Simulation summary

## HfO2/SiO2 on Si(001) (model 2), O atom (bonded to 2 Si at 1.61 to 1.63 Å with an angle of 137°; 3.0 Å into the amorphous SiO2 from the SiO2/HfO2 interface nearest the channel's lower face) in a stack
HSE06 results
remark: one small model of the interface
q_O (IAO, ground state): -0.92 e

## a-ZrO2-coated a-Al2O3, O atom (bonded to 1 H at 0.96 Å and 3 Zr at 2.21 to 2.40 Å; bonded to the added H; 0.5 Å into the amorphous ZrO2 from the interface) at interstitial H (charge +1; at the interface) in a stack
HSE06 results
remark: one small model of the interface
q_O (IAO, ground state): -0.74 e

## SiO2 on Si(001), O atom (bonded to 2 Si at 1.60 to 1.61 Å with an angle of 129°; 5.3 Å into the amorphous SiO2 from the interface) in a stack
HSE06 results
remark: one small model of the interface
q_O (IAO, ground state): -0.93 e

## a-Al2O3-coated a-SiO2, O atom (bonded to 3 Al at 1.75 to 1.81 Å; 1.8 Å into the amorphous Al2O3 from the interface) in a stack
HSE06 results
remark: one small model of the interface
q_O (IAO, ground state): -0.91 e